Simulation summary

compound  space group  system  functional  computed lowest direct bandgap [eV]
AlSiP3  Pnma, no. 62  -  HSE12s  1.857
BiGaO3  Pcca, no. 54  (001) surface, film thickness 19.8 Å  HISS  3.599
SnHgS2  P-3m1  -  HSEsol  1.034
SrMgBiI  R-3m  -  HLE17  1.723
YLuO3  R-3, no. 148  (10-11) surface, film thickness 9.3 Å  HSE06  4.302
AsSBr  P2_1/m, no. 11  2D form, thickness of 2 layers  HSE06+D3  2.197
CsNaZnS2  -  (001) thin film, with a thickness of about 8 Å, orientation given in the ordered crystal's own axes  PBEsol+D3(BJ)  2.076
Ag2HgGeTe4  I-42m, no. 121  (100) surface, film thickness 9.5 Å  HSE12s  0.710